First-principles data

| compound | symmetry | system | theory | result |
|---|---|---|---|---|
| Sc2Rh5SiB2 | P4/mbm | - | DFT (r2SCAN) | field gradient Vzz (Sc) -2.25 ×10²¹ V/m²; field gradient's asymmetry (Sc) 0.20; quadrupole coupling size (Sc) 12.0 MHz; highest NQR line (Sc) 2.56 MHz; field gradient Vzz (Si) 2.47 ×10²¹ V/m²; field gradient's asymmetry (Si) 0.00 |
| CeLaO2Cl2 | P4mm | - | r2SCAN+U | quadrupole coupling size (O) 0.266 MHz; highest NQR line (O) 0.076 MHz |
| Ga2SrGeO6 | C2/c | - | DFT (r2SCAN) | electron effective mass 0.38 electron masses |
| Ag6Se2F | C2/m | - | DFT (r2SCAN) | interband ε2 (0.5 eV) 0.76; interband ε2 (0.75 eV) 2.8; interband ε2 (1 eV) 5.4; interband ε2 (1.25 eV) 8.9; interband ε2 (1.5 eV) 9.6; interband ε2 (2 eV) 10 |
| HoDyO2Te | P21/m | - | DFT (r2SCAN) | electrons per atom (filled shells, Dy 5d) 1.4; band centre from the valence band top (filled shells, Dy 5d) -4.13 eV; electrons per atom (filled shells, Ho 5d) 1.4; band centre from the valence band top (filled shells, Ho 5d) -4.08 eV; electrons per atom (filled shells, O 2p) 4.9; band centre from the valence band top (filled shells, O 2p) -4.20 eV |
| NiFeMn2 | I-4m2 | - | DFT (r2SCAN) | field gradient Vzz (Fe) 7.95 ×10²¹ V/m²; field gradient's asymmetry (Fe) 0.00; field gradient Vzz (Ni) -2.73 ×10²¹ V/m²; field gradient's asymmetry (Ni) 0.00; quadrupole coupling size (Ni) 10.7 MHz; highest NQR line (Ni) 5.35 MHz |
| Sn6Ru4Ca | I-42m | 119Sn Mössbauer parameters | DFT (r2SCAN) | mean isomer shift against CaSnO3 or SnO2 1.93 mm/s |
| Ga2Rh4CrSc | P4/mmm | - | DFT (r2SCAN) | volume 14.2 Å³ per atom |